Relaxed structures from a DFT study of a Si vacancy near the interface of Al2O3 on Si(001)

They can include metastable forms and reference structures, such as a clean host or a free molecule. Learned potentials proposed many of the starting structures, and made any amorphous part.

A periodic cell (Al54H4O93Si103, charge -4), relaxed in r2SCAN:
254
Lattice="10.8885 0 0 0 10.8885 0 0.0498 0.3116 31.9149" pbc="T T T"
O 1.461 4.248 0.029
O 4.054 7.089 0.09
Si 0.248 5.295 0.547
Si 6.022 10.435 0.52
Si 8.377 2.574 0.571
Si 5.114 5.914 0.555
Si 10.702 0.444 0.713
Si 2.571 3.198 0.714
Si 3.065 8.248 0.72
Si 7.75 8.769 0.659
Si 1.403 6.958 1.816
Si 6.816 6.97 1.846
Si 6.893 1.332 1.863
Si 9.58 4.159 1.887
Si 9.513 9.699 1.898
Si 1.442 1.554 1.97
Si 4.114 4.345 2.005
Si 4.331 9.672 2.009
Si 5.524 2.833 3.147
Si 2.867 0.16 3.22
Si 8.223 5.596 3.154
Si 0.054 8.306 3.168
Si 0.018 2.852 3.325
Si 2.72 5.666 3.321
Si 8.238 0.137 3.358
Si 5.561 8.261 3.376
Si 6.875 4.217 4.532
Si 1.441 9.675 4.538
Si 4.176 1.532 4.6
Si 1.394 4.246 4.647
Si 9.577 6.956 4.56
Si 9.59 1.502 4.698
Si 4.125 6.958 4.684
Si 6.903 9.642 4.707
Si 0.101 0.127 5.94
Si 2.804 2.867 5.939
Si 5.515 5.56 5.922
Si 5.501 0.163 5.965
Si 8.218 2.895 5.956
Si 0.03 5.624 5.952
Si 2.769 8.342 5.959
Si 8.275 8.277 5.99
Si 1.45 1.496 7.304
Si 6.874 1.52 7.318
Si 4.165 4.219 7.294
Si 9.586 4.247 7.32
Si 6.873 6.92 7.307
Si 1.42 6.966 7.311
Si 4.137 9.685 7.322
Si 9.635 9.667 7.308
Si 8.268 0.156 8.631
Si 0.069 2.857 8.635
Si 2.808 5.587 8.621
Si 5.508 8.296 8.642
Si 2.792 0.146 8.671
Si 5.513 2.881 8.651
Si 8.237 5.6 8.67
Si 0.078 8.32 8.66
Si 4.165 1.514 9.995
Si 9.603 1.514 10.034
Si 1.443 4.226 9.986
Si 6.884 4.234 10.021
Si 4.162 6.916 10.018
Si 9.596 6.984 10.012
Si 1.416 9.67 10.038
Si 6.901 9.673 9.98
Si 5.572 0.187 11.311
Si 2.795 2.851 11.34
Si 0.078 5.61 11.315
Si 2.775 8.272 11.341
Si 0.051 0.138 11.407
Si 8.242 2.889 11.384
Si 5.552 5.585 11.398
Si 8.241 8.33 11.38
Si 4.193 9.672 12.561
Si 1.438 1.511 12.728
Si 4.21 4.14 12.701
Si 9.602 4.31 12.702
Si 1.403 6.921 12.736
Si 6.899 1.528 12.762
Si 6.926 6.965 12.777
Si 9.545 9.693 12.804
Si 0.043 2.927 14.021
Si 2.848 5.512 13.976
Si 5.552 8.444 13.997
Si 2.898 10.99 13.963
Si 10.896 8.276 14.12
Si 8.195 0.198 14.216
Si 5.514 2.807 14.186
Si 8.29 5.616 14.186
Si 4.173 6.999 15.188
Si 1.496 9.651 15.293
Si 1.568 4.107 15.369
Si 4.405 1.116 15.493
Si 9.58 1.684 15.497
Si 6.908 4.218 15.518
Si 6.538 9.973 15.544
Si 9.546 7.041 15.671
Si 0.553 0.581 16.348
Si 2.398 2.109 16.574
Si 5.693 5.926 16.567
Si 2.694 8.114 16.591
Si 0.517 5.776 16.718
Si 7.737 8.346 17.039
Si 8.041 2.767 17.063
O 1.575 6.986 17.098
O 6.754 7.033 17.228
O 7.066 1.537 17.432
H 4.902 5.369 17.684
H 0.228 0.266 17.771
O 3.553 8.643 17.829
O 2.201 2.295 18.232
O 0.409 5.043 18.19
O 8.467 3.463 18.461
O 8.222 8.909 18.47
O 5.228 0.372 19.043
Al 6.797 1.097 19.131
Al 1.016 3.594 19.211
Al 1.608 0.83 19.305
O 1.457 10.004 19.309
Al 3.704 8.302 19.506
O 8.572 0.639 19.641
O 0.284 2.014 19.643
O 2.444 4.643 19.584
Al 1.13 6.031 19.741
O 5.438 7.694 19.651
O 5.294 4.812 19.798
O 7.876 5.631 19.882
O 2.209 7.46 20.023
Al 8.47 9.732 20.044
Al 7.733 3.794 20.09
Al 6.214 6.194 20.051
O 10.65 7.192 20.099
O 6.583 2.434 20.278
Al 0.789 8.773 20.365
Al 4.41 11.063 20.509
O 2.82 1.004 20.585
Al 9.751 1.563 20.592
Al 3.842 4.444 20.573
O 0.254 4.653 20.578
Al 9.088 6.631 20.734
O 10.078 9.632 20.802
O 4.201 9.35 20.876
O 6.9 10.191 20.89
Al 5.949 8.663 21.131
O 9.081 3.14 21.183
O 8.048 8.045 21.152
O 4.109 3.076 21.643
O 6.045 6.622 21.822
O 10.562 0.921 22.029
Al 5.842 2.52 22.013
O 3.347 5.501 22.028
O 5.067 0.8 22.054
Al 2.877 1.852 22.115
O 6.915 4.071 22.106
Al 10.395 4.394 22.136
O 1.301 9.201 22.132
O 9.069 5.668 22.255
O 1.53 3.049 22.425
Al 10.55 10.03 22.52
Al 6.667 10.865 22.709
O 7.339 1.639 22.85
Al 4.594 6.459 22.788
Al 8.169 8.41 22.932
O 6.186 9.019 22.919
Al 8.288 3.092 22.983
Al 2.145 4.6 22.985
O 0.687 5.554 23.08
Al 7.193 5.554 23.133
O 9.964 8.271 23.204
O 3.925 7.943 23.34
O 8.352 10.185 23.262
O 2.161 0.839 23.376
Al 2.388 8.786 23.413
Al 0.41 1.778 23.494
O 10.041 3.139 23.466
Al 10.884 6.961 23.946
O 5.304 2.754 23.995
O 5.454 5.585 24.028
O 7.668 7.093 24.017
Al 4.982 9.169 24.336
O 10.701 10.83 24.254
O 2.979 4.124 24.45
O 7.931 4.319 24.356
O 5.733 10.812 24.51
O 1.432 7.831 24.578
Al 4.739 4.204 24.729
O 3.16 9.717 24.811
Al 9.086 10.488 24.847
Al 2.14 0.448 25.127
Al 5.093 1.413 25.067
O 1.034 2.048 25.322
O 10.24 6.15 25.38
Al 8.857 5.057 25.614
O 3.458 1.577 25.716
Al 7.383 7.663 25.677
O 5.699 8.269 25.716
O 8.518 9.048 25.733
Al 2.307 3.153 25.864
O 8.551 0.61 26.219
Al 2.006 8.459 26.176
O 4.483 4.348 26.512
O 7.715 6.091 26.492
O 1.4 10.232 26.46
O 5.87 2.017 26.574
O 1.839 4.913 26.563
O 9.864 4.221 26.838
O 3.456 7.434 26.797
Al 0.277 5.751 26.926
Al 3.375 5.7 27.082
Al 7.343 1.375 27.196
O 0.798 7.531 27.182
Al 8.212 9.754 27.392
Al 5.169 8.101 27.466
Al 4.717 2.857 27.681
O 7.252 8.29 27.748
O 2.724 2.893 27.753
Al 0.389 10.862 27.772
Al 9.666 2.977 28.019
O 9.92 9.721 27.986
O 7.954 2.651 28.201
Al 7.615 6.592 28.212
O 7.037 10.893 28.237
O 5.649 6.539 28.304
O 10.596 1.513 28.367
O 4.674 9.422 28.426
O 9.444 6.882 28.549
Al 10.646 8.132 28.489
O 0.521 5.237 28.695
O 4.42 1.351 28.789
Al 1.898 4.192 28.905
O 3.309 5.274 28.868
O 1.793 10.941 28.945
Al 2.691 1.542 28.967
O 5.595 3.769 28.967
Al 5.448 10.756 29.154
O 7.96 5.225 29.325
Al 4.992 5.388 29.446
Al 7.274 3.639 29.558
Al 9.821 5.41 29.643
O 9.914 3.524 29.695
O 1.633 2.688 29.908
O 0.575 8.588 29.885
Al 10.838 2.073 30.222
Al 1.409 9.943 30.399
O 5.718 10.936 30.86
O 0.408 0.424 31.051
O 5.53 5.53 31.055
O 7.546 3.151 31.166
O 10.311 6.023 31.179
H 8.211 8.716 31.179
H 3.43 2.896 31.533
O 2.655 9.599 31.484
O 9.794 1.982 31.867

A periodic cell (Al54H4O93Si103, charge -3, net moment 1 μB), relaxed in r2SCAN:
254
Lattice="10.8885 0 0 0 10.8885 0 0.0498 0.3116 31.9149" pbc="T T T"
O 1.448 4.24 0.049
O 4.046 7.092 0.098
Si 0.239 5.295 0.542
Si 5.11 5.916 0.541
Si 6.017 10.432 0.51
Si 8.375 2.578 0.559
Si 7.748 8.765 0.647
Si 10.706 0.445 0.692
Si 2.566 3.191 0.704
Si 3.055 8.253 0.714
Si 1.396 6.961 1.808
Si 6.813 6.971 1.838
Si 6.886 1.334 1.853
Si 9.571 4.163 1.885
Si 9.509 9.699 1.885
Si 1.44 1.551 1.965
Si 4.112 4.34 1.99
Si 4.324 9.673 2.003
Si 5.528 2.838 3.146
Si 2.859 0.156 3.224
Si 8.215 5.595 3.156
Si 0.05 8.314 3.167
Si 0.017 2.856 3.322
Si 2.718 5.663 3.31
Si 8.229 0.137 3.351
Si 5.556 8.264 3.37
Si 6.871 4.218 4.536
Si 1.436 9.674 4.541
Si 4.173 1.534 4.591
Si 1.395 4.248 4.64
Si 9.573 6.959 4.553
Si 9.586 1.502 4.687
Si 4.121 6.958 4.672
Si 6.898 9.641 4.699
Si 0.097 0.127 5.943
Si 2.796 2.873 5.94
Si 0.033 5.619 5.949
Si 5.51 5.562 5.927
Si 5.504 0.16 5.964
Si 8.214 2.896 5.958
Si 2.767 8.341 5.96
Si 8.267 8.283 5.99
Si 1.444 1.498 7.306
Si 6.869 1.522 7.321
Si 4.158 4.222 7.298
Si 9.582 4.249 7.32
Si 6.867 6.925 7.31
Si 1.417 6.966 7.312
Si 4.134 9.684 7.324
Si 9.629 9.67 7.312
Si 8.261 0.157 8.643
Si 0.067 2.863 8.645
Si 2.8 5.587 8.634
Si 2.785 0.145 8.679
Si 5.51 2.885 8.659
Si 8.23 5.6 8.677
Si 0.073 8.323 8.667
Si 5.505 8.301 8.655
Si 4.16 1.516 10
Si 9.6 1.515 10.041
Si 1.438 4.228 9.998
Si 6.881 4.235 10.031
Si 4.157 6.919 10.027
Si 9.592 6.984 10.018
Si 1.411 9.671 10.045
Si 6.897 9.676 9.993
Si 5.567 0.191 11.325
Si 0.071 5.61 11.331
Si 0.046 0.137 11.421
Si 2.791 2.851 11.353
Si 8.239 2.891 11.398
Si 5.548 5.585 11.414
Si 2.77 8.274 11.355
Si 8.238 8.331 11.394
Si 4.186 9.675 12.573
Si 1.433 1.512 12.741
Si 4.207 4.138 12.715
Si 9.595 4.312 12.718
Si 1.399 6.921 12.748
Si 6.896 1.529 12.775
Si 6.92 6.969 12.79
Si 9.54 9.693 12.819
Si 0.039 2.928 14.037
Si 2.843 5.51 13.989
Si 5.546 8.45 14.01
Si 2.892 10.991 13.979
Si 10.891 8.274 14.134
Si 8.19 0.198 14.231
Si 5.511 2.805 14.201
Si 8.28 5.616 14.202
Si 4.166 7 15.194
Si 1.489 9.652 15.304
Si 1.568 4.102 15.383
Si 4.411 1.106 15.508
Si 9.575 1.685 15.508
Si 6.9 4.217 15.534
Si 6.525 9.984 15.56
Si 9.54 7.04 15.683
Si 0.543 0.578 16.362
Si 2.401 2.098 16.59
Si 5.683 5.928 16.578
Si 2.688 8.114 16.599
Si 0.512 5.771 16.731
Si 7.731 8.35 17.047
Si 8.033 2.761 17.077
O 1.569 6.985 17.096
O 6.751 7.036 17.22
O 7.065 1.523 17.434
H 4.89 5.378 17.695
H 0.209 0.255 17.778
O 3.558 8.641 17.828
O 2.209 2.286 18.24
O 0.406 5.035 18.196
O 8.459 3.463 18.467
O 8.223 8.912 18.47
O 5.223 0.369 19.037
Al 6.797 1.085 19.141
Al 1.019 3.592 19.224
Al 1.611 0.824 19.32
O 1.46 10 19.299
Al 3.711 8.301 19.507
O 8.578 0.637 19.638
O 0.285 2.011 19.641
O 2.45 4.642 19.578
O 5.445 7.694 19.643
O 5.301 4.808 19.793
Al 1.137 6.029 19.752
O 7.879 5.633 19.879
Al 6.217 6.194 20.05
O 2.215 7.459 20.019
Al 8.476 9.732 20.049
Al 7.725 3.795 20.103
O 10.656 7.188 20.098
O 6.583 2.426 20.281
Al 0.793 8.771 20.362
Al 4.413 11.059 20.51
O 2.823 0.998 20.59
Al 9.752 1.564 20.593
Al 3.847 4.441 20.571
O 0.266 4.649 20.585
Al 9.091 6.634 20.732
O 10.085 9.631 20.798
O 4.207 9.346 20.875
O 6.9 10.197 20.881
O 8.051 8.05 21.146
Al 5.956 8.662 21.127
O 9.084 3.14 21.183
O 4.114 3.074 21.638
O 6.048 6.624 21.816
O 10.566 0.92 22.026
Al 5.843 2.518 22.014
O 3.351 5.499 22.025
O 5.067 0.799 22.057
Al 2.887 1.848 22.119
O 6.92 4.071 22.097
Al 10.396 4.396 22.14
O 1.307 9.198 22.126
O 9.072 5.67 22.252
O 1.542 3.045 22.433
Al 10.558 10.028 22.517
Al 6.671 10.865 22.709
Al 4.598 6.459 22.783
O 7.34 1.639 22.851
Al 8.174 8.411 22.929
O 6.194 9.019 22.914
Al 8.293 3.09 22.983
Al 2.149 4.601 22.985
O 0.69 5.554 23.078
Al 7.198 5.554 23.128
O 9.969 8.271 23.198
O 3.932 7.942 23.335
O 8.357 10.186 23.258
O 2.162 0.83 23.37
Al 2.394 8.784 23.408
Al 0.415 1.775 23.491
O 10.046 3.138 23.466
Al 10.889 6.963 23.941
O 5.303 2.757 23.987
O 5.461 5.586 24.022
O 7.675 7.093 24.011
Al 4.987 9.167 24.33
O 10.707 10.826 24.251
O 7.934 4.319 24.351
O 2.979 4.142 24.462
O 5.742 10.81 24.506
O 1.438 7.829 24.574
Al 4.746 4.207 24.725
O 3.165 9.713 24.808
Al 9.093 10.485 24.842
Al 2.144 0.439 25.118
Al 5.099 1.412 25.055
O 1.037 2.041 25.321
O 10.249 6.15 25.377
Al 8.861 5.061 25.607
O 3.463 1.571 25.695
Al 7.388 7.663 25.669
O 5.705 8.27 25.712
O 8.526 9.044 25.732
Al 2.318 3.136 25.852
O 8.559 0.605 26.219
Al 2.013 8.459 26.169
O 4.501 4.351 26.508
O 7.723 6.096 26.488
O 1.406 10.23 26.455
O 5.874 2.012 26.565
O 1.844 4.891 26.611
O 9.865 4.227 26.835
O 3.462 7.435 26.788
Al 0.276 5.758 26.925
Al 3.397 5.703 27.073
Al 7.346 1.371 27.187
O 0.803 7.533 27.182
Al 8.219 9.753 27.388
Al 5.177 8.105 27.46
O 2.748 2.876 27.729
Al 4.729 2.856 27.673
O 7.251 8.296 27.75
Al 0.391 10.87 27.753
Al 9.663 2.98 28.009
O 9.927 9.726 27.988
O 7.954 2.649 28.193
Al 7.617 6.597 28.206
O 7.041 10.894 28.235
O 5.652 6.539 28.296
O 10.601 1.522 28.357
O 4.673 9.417 28.429
Al 10.651 8.136 28.488
O 9.441 6.894 28.556
O 0.51 5.246 28.699
O 4.431 1.35 28.79
Al 1.899 4.199 28.821
O 3.316 5.273 28.856
O 1.794 10.948 28.937
Al 2.702 1.545 28.955
O 5.6 3.767 28.966
Al 5.452 10.755 29.143
O 7.96 5.228 29.322
Al 4.995 5.385 29.433
Al 7.281 3.639 29.546
Al 9.817 5.415 29.636
O 9.904 3.522 29.694
O 1.64 2.709 29.876
O 0.575 8.584 29.893
Al 10.853 2.085 30.194
Al 1.412 9.946 30.381
O 5.717 10.93 30.856
O 0.412 0.436 31.039
O 5.527 5.536 31.047
O 7.54 3.155 31.164
O 10.295 6.02 31.185
H 8.21 8.71 31.17
H 3.419 2.88 31.527
O 2.642 9.614 31.493
O 9.795 1.987 31.879

A periodic cell (Al54H4O93Si103, charge -2), relaxed in r2SCAN:
254
Lattice="10.8885 0 0 0 10.8885 0 0.0498 0.3116 31.9149" pbc="T T T"
O 1.439 4.242 0.054
O 4.04 7.101 0.098
Si 8.372 2.586 0.543
Si 0.232 5.299 0.531
Si 5.106 5.924 0.524
Si 6.013 10.436 0.497
Si 7.744 8.769 0.629
Si 10.702 0.453 0.667
Si 2.562 3.19 0.682
Si 3.045 8.263 0.702
Si 6.877 1.343 1.839
Si 1.389 6.967 1.796
Si 6.811 6.977 1.824
Si 1.438 1.552 1.948
Si 9.565 4.168 1.875
Si 9.505 9.703 1.866
Si 4.109 4.34 1.969
Si 4.317 9.681 1.991
Si 5.524 2.845 3.142
Si 2.85 0.159 3.221
Si 8.21 5.598 3.153
Si 0.044 8.322 3.16
Si 8.221 0.141 3.337
Si 0.017 2.859 3.313
Si 2.715 5.663 3.298
Si 5.551 8.271 3.359
Si 6.866 4.223 4.534
Si 9.567 6.965 4.548
Si 1.429 9.678 4.538
Si 4.166 1.54 4.584
Si 1.394 4.251 4.631
Si 9.581 1.504 4.672
Si 4.117 6.961 4.659
Si 6.891 9.646 4.689
Si 5.504 5.567 5.937
Si 0.088 0.13 5.952
Si 5.502 0.161 5.973
Si 2.787 2.879 5.951
Si 8.21 2.898 5.965
Si 0.032 5.618 5.956
Si 2.763 8.341 5.966
Si 8.256 8.292 5.997
Si 1.435 1.502 7.317
Si 6.866 1.525 7.33
Si 4.152 4.227 7.309
Si 9.577 4.251 7.329
Si 6.861 6.931 7.32
Si 1.413 6.968 7.321
Si 4.129 9.685 7.332
Si 9.62 9.674 7.323
Si 2.778 0.146 8.698
Si 8.253 0.159 8.668
Si 0.062 2.868 8.669
Si 5.507 2.89 8.679
Si 2.793 5.59 8.658
Si 8.225 5.602 8.696
Si 0.068 8.327 8.686
Si 5.5 8.306 8.678
Si 4.154 1.519 10.017
Si 1.432 4.232 10.021
Si 4.15 6.922 10.049
Si 9.587 6.987 10.036
Si 6.89 9.679 10.016
Si 9.595 1.518 10.063
Si 6.877 4.239 10.053
Si 1.405 9.673 10.064
Si 5.56 0.196 11.348
Si 0.042 0.139 11.445
Si 2.787 2.854 11.375
Si 8.234 2.896 11.423
Si 0.065 5.614 11.354
Si 5.544 5.589 11.438
Si 2.763 8.278 11.379
Si 8.233 8.334 11.417
Si 4.18 9.68 12.593
Si 4.202 4.14 12.736
Si 9.59 4.316 12.741
Si 1.43 1.514 12.762
Si 6.891 1.532 12.797
Si 1.393 6.924 12.77
Si 6.916 6.974 12.813
Si 9.535 9.695 12.842
Si 2.838 5.512 14.007
Si 5.542 8.458 14.03
Si 2.889 10.995 14
Si 0.038 2.932 14.056
Si 5.505 2.807 14.222
Si 8.275 5.62 14.224
Si 10.885 8.277 14.155
Si 8.185 0.203 14.252
Si 4.16 7.007 15.205
Si 1.482 9.658 15.319
Si 1.568 4.103 15.4
Si 4.415 1.102 15.53
Si 9.571 1.691 15.523
Si 6.892 4.22 15.55
Si 6.513 9.998 15.583
Si 9.535 7.043 15.701
Si 0.536 0.581 16.377
Si 2.401 2.096 16.607
Si 5.674 5.933 16.59
Si 2.682 8.119 16.611
Si 0.508 5.773 16.748
Si 8.027 2.763 17.091
O 1.563 6.99 17.099
Si 7.724 8.356 17.06
O 6.747 7.04 17.221
O 7.068 1.517 17.437
H 4.879 5.382 17.704
H 0.194 0.248 17.787
O 3.563 8.647 17.828
O 0.403 5.035 18.206
O 2.22 2.286 18.251
O 8.45 3.473 18.472
O 8.223 8.92 18.475
O 5.223 0.372 19.032
Al 6.8 1.081 19.151
Al 1.031 3.596 19.236
Al 1.615 0.827 19.337
O 1.462 10.004 19.292
Al 3.718 8.307 19.509
O 8.585 0.644 19.636
O 0.289 2.017 19.638
O 2.464 4.652 19.565
O 5.452 7.704 19.637
O 5.316 4.813 19.788
Al 1.148 6.032 19.763
O 7.885 5.646 19.876
Al 6.224 6.204 20.048
O 2.222 7.465 20.017
Al 7.716 3.807 20.113
O 10.663 7.189 20.098
Al 8.481 9.742 20.055
O 6.585 2.427 20.282
Al 0.799 8.775 20.36
Al 4.418 11.063 20.509
O 2.83 1 20.596
Al 9.755 1.575 20.593
Al 3.858 4.448 20.565
O 0.292 4.647 20.599
Al 9.092 6.648 20.73
O 10.092 9.636 20.796
O 4.213 9.35 20.876
O 6.899 10.213 20.878
O 8.052 8.066 21.143
Al 5.963 8.67 21.125
O 9.087 3.151 21.179
O 4.123 3.082 21.63
O 6.053 6.635 21.811
O 10.572 0.927 22.023
Al 5.847 2.527 22.012
O 3.356 5.504 22.019
O 5.059 0.808 22.061
Al 2.915 1.843 22.128
O 6.926 4.08 22.088
Al 10.395 4.41 22.142
O 1.313 9.201 22.12
O 9.075 5.683 22.247
O 1.566 3.039 22.447
Al 10.568 10.034 22.514
Al 6.673 10.873 22.713
Al 4.601 6.467 22.777
O 7.34 1.649 22.851
Al 8.178 8.422 22.927
O 6.201 9.026 22.911
Al 8.299 3.096 22.98
Al 2.155 4.606 22.983
O 0.695 5.559 23.078
Al 7.202 5.563 23.122
O 9.973 8.28 23.194
O 3.938 7.951 23.33
O 8.359 10.195 23.259
O 2.169 0.819 23.364
Al 2.4 8.791 23.404
Al 0.428 1.784 23.481
O 10.054 3.146 23.46
Al 10.895 6.973 23.935
O 5.301 2.769 23.98
O 5.468 5.596 24.015
O 7.681 7.1 24.007
O 10.717 10.826 24.248
O 7.938 4.328 24.345
Al 4.992 9.171 24.327
O 2.98 4.167 24.473
O 5.747 10.815 24.502
O 1.443 7.834 24.57
Al 4.752 4.22 24.722
O 3.171 9.71 24.814
Al 9.104 10.486 24.84
Al 5.103 1.418 25.044
Al 2.146 0.437 25.11
O 1.04 2.043 25.315
O 10.256 6.161 25.374
Al 8.865 5.074 25.598
O 3.467 1.573 25.679
Al 7.395 7.672 25.661
O 5.713 8.28 25.71
O 8.537 9.047 25.733
Al 2.328 3.13 25.84
O 8.57 0.606 26.22
Al 2.023 8.468 26.16
O 1.409 10.236 26.45
O 4.518 4.363 26.506
O 7.73 6.109 26.486
O 5.877 2.016 26.557
O 1.848 4.883 26.647
O 9.867 4.242 26.831
O 3.469 7.442 26.781
Al 0.276 5.774 26.923
Al 3.413 5.713 27.065
Al 7.349 1.374 27.176
O 0.812 7.544 27.182
Al 8.227 9.761 27.386
Al 5.184 8.115 27.456
O 2.768 2.872 27.71
Al 4.739 2.864 27.665
Al 0.391 10.883 27.735
O 7.252 8.31 27.755
Al 9.661 2.991 27.994
O 9.935 9.738 27.994
O 7.955 2.655 28.181
Al 7.62 6.611 28.201
O 7.046 10.903 28.234
O 10.607 1.537 28.341
O 5.658 6.547 28.291
O 4.671 9.42 28.432
Al 10.659 8.146 28.488
O 9.441 6.912 28.56
O 0.503 5.261 28.701
O 4.439 1.357 28.79
Al 1.9 4.214 28.756
O 3.323 5.279 28.847
Al 2.71 1.554 28.94
O 1.793 10.96 28.928
O 5.606 3.771 28.963
Al 5.456 10.762 29.128
O 7.961 5.239 29.319
Al 4.999 5.389 29.417
Al 7.288 3.646 29.531
Al 9.814 5.426 29.625
O 9.895 3.527 29.688
O 1.646 2.73 29.849
O 0.578 8.583 29.904
Al 10.866 2.1 30.159
Al 1.413 9.955 30.362
O 5.713 10.932 30.849
O 0.409 0.451 31.023
O 5.524 5.545 31.038
O 7.53 3.164 31.158
O 10.278 6.024 31.187
H 8.207 8.711 31.156
H 3.415 2.877 31.511
O 2.63 9.637 31.498
O 9.79 1.997 31.882
